Formula & Space group & Case & Method & Remark & Surface energy [J/m²] \\
\hline
LaYIn$_6$ & P4/mmm & (112) surface & DFT-r2SCAN & - & 0.74 \\
Sc$_3$AuO & I4/mcm & (112) surface & r2SCAN+rVV10 & - & 1.89 \\
RaSc$_2$F$_8$ & C2/m & (11$\bar{1}$) surface & DFT-r2SCAN & may be polar & 1.16 \\
Sr3Cu4Ge4 & Immm & (114) surface & DFT-r2SCAN & - & 0.84 \\